Simulation summary

According to GGA-PBEsol, a (110) slab of Ti$_2$CrCo (P4/mmm) (4.2 Å film) has a DOS within ~0.2 eV of E$_F$ of 1.224 states/eV per atom.
According to r²SCAN, a neutral titanium vacancy defect (Vac$_{\mathrm{Ti}}$) in TiMnAl$_2$ (P4/mmm) (32-atom cell) (remark: doubtful) has a cell spin magnetic moment of 31.39 μ_B.
At the HSE level, Ru4Cu3Al7 (P4/mmm) shows a bulk modulus K of 173 GPa.
At the r²SCAN level, VB$_3$ (R$\bar{3}$m) shows a lattice parameter along the a axis of 2.934 angstrom, a unit-cell edge length c of 24.96 angstrom, a D$_{calc}$ of 4.463 g/cm^3, a mean NN distance of 1.819 angstrom and a shortest nearest-neighbor distance of 1.694 angstrom.
At the PET-OMat-S (machine-learned potential) level, Ag$_4$In$_4$Te$_3$Se$_5$ (P1) shows a formation energy of -0.37 eV per atom.
According to GGA-PBEsol, a neutral scandium vacancy defect (Vac$_{\mathrm{Sc}}$) in Sc$_2$IrAl (P4/mmm) (32-atom cell) has a DOS within ~0.4 eV of E$_F$ of 0.511 states/eV per atom.
At the HSE level, Zr4Ti3N7 (P-1) shows a DOS within ~0.4 eV of E$_F$ of 0.314 states/eV per atom.
According to rev-vdW-DF2, Ta$_2$Ga$_2$O$_2$BrCl$_7$ (P1) has a V/N of 23.4 Å^3/atom.